DFT results

Formula; Symmetry; System; Theory; Remark; Result
bare molybdenum (110) substrate; -; "band of the antisymmetric Mo-C stretch of C bonded to Co, three Mo and O (the higher in wavenumber of 2 such; one mode per cell) at the reacting site after the step CoCp(CO)2 → Co(C5H5)(CO)* + CO*, 1.1 nm² cell"; r2SCAN+rVV10; the product may have lower forms; "mean length of the bonds involved in the stretch 2.126 angstrom; Cartesian interatomic force constant along the bond 5.4 eV/Å²; contrib. of named motion to band 36 %"
pristine NiSi(010) in the Pnma setting with b as the smallest lattice parameter; -; I atom (bonded to Hf, and to Ni and Si of the surface) of intact adsorbed HfI4, coverage 0.89 per nm²; r2SCAN on r2SCAN+rVV10 geometries; "the thin slab distorts; the surface is metastable, as it has a lower form; partly dissociated, with a bond stretched by over 18%; at best metastable, as a reacted form is lower"; "I Bader charge (ground state) -0.38 e; I Bader charge (core-hole state, incl. hole charge) 0.01 e; Bader electrons gained by the adsorbate upon core-hole creation (overestimates the charge transfer) 0.74"
HfZrO4; Pc; Al on Hf's site next to F on O's site, polar orthorhombic phase, Hf and Zr in alternate (001) planes, charge +1, spin 1/2, on the O site with 2 Hf and 1 Zr at a mean 2.11 Å, about C1 symmetry, nucleus: Zr with 7 O at 2.02 to 2.43 Å, 2.43 Å from the atom with the most spin; r2SCAN on HSE06 geometries; "a lower, rearranged state exists; the isotropic part is numerically unsure by about 3 MHz; the isotropic part lacks core polarization; in a test radical the isotropic part was over 25% off the all-electron value"; isotropic component of the ⁹¹Zr hyperfine tensor 7.49 MHz
OH-terminated α-Al2O3(0001) with 5.1 terminal OH nm⁻² and 5.1 bridging OH nm⁻²; -; "band of the antisymmetric Al-O stretch of OH bonded to three Al (mixed with the bend of OH bonded to Al; motion of the slab's own bonds; 9 modes per cell), 1.4 nm² cell"; r2SCAN+rVV10; such values missed their lab check in r2SCAN+rVV10; "min. harmonic freq. in the band 627 cm^-1; harmonic vibrational frequency of the band's highest mode 651 cm^-1"
a 3-atom Ni cluster on bare rutile TiO2(110); -; unreacted with the surface; rev-vdW-DF2; "the same calculation in r2SCAN+rVV10 missed its lab check; depends on the slab's thickness"; energy of the heaped or upright form relative to the flat-lying form -0.12 eV
amorphous indium gallium zinc oxide with an atomic ratio of In:Ga:Zn = 1:3:6; -; "O atom (bonded to 2 Ga and 2 Zn; 2.95 Å from the defect) at interstitial H (charge +1; as a hydroxyl; nearest metals Zn at 2.5 Å, Ga at 2.7 Å, In at 2.8 Å, Zn at 3.0 Å and Zn at 3.1 Å)"; r²SCAN; "such values missed their lab check; a learned potential made the glass; the sign means little, as η is near 1"; "¹⁷O NMR quadrupolar coupling parameter C_Q -3.38 MHz; EFG asymmetry parameter η 0.95"
Ti2AlC; P63/mmc; palladium incorporated on the titanium sublattice (Pd_Ti); r²SCAN; -; "QTAIM atomic charge q(Pd) -0.94 e; local magnetic moment on Pd 0 μB; Ω_rel -3.0 Å³; closest Pd-C contact 2.28 angstrom; closest Pd-Al contact 2.71 angstrom"
ZnO; -; copper-nitrogen pair (Cu_Zn–N_O), charge -1, spin 1/2, about C3v symmetry; PBEsol on HSE06 geometries; -; "total copper spin population 0.52 electrons; total nitrogen spin population 0.26 electrons; total oxygen spin population 0.16 electrons; total zinc spin population 0.06 electrons"